| Crystal | Space group | Case | Method | Calculated band gap [eV] |
|---|---|---|---|---|
| MoWPt4Si6 | Pm | -3% biaxial strain in the (001) plane | DFT-HSE06 | 0.00 |
| NbF5 | #85 | at 6 GPa | DD-r²SCANH | 9.41 |